DFT results

Within r2SCAN+D3(BJ), Zr2SnSSe5 [P3m1, #156] is found to have a volume of 25.3 Å³ per atom.
Within r2SCAN meta-GGA, MnCo5P [P4/mmm, #123] (remark: doubtful) is found to have a volume of 11.5 Å³ per atom.
Ta5V2 [R-3m, #166] was studied in PET-OMAD-S (machine-learned potential), where its volume equals 16.4 Å³ per atom.
Within rMS-RPBEl, AlAgSeS [P3m1] is found to have a volume of 20.1 Å³ per atom.